r²SCAN run on zinc-blende CdTe, (V_Cd–F_Te) defect complex, Cs geometry, charge q = -1 finished: mean F–Cd distance over 2 neighbors of the defect F atom in a 64-site cell with one k-point = 2.208 Å, net μ_spin = 0 Bohr magnetons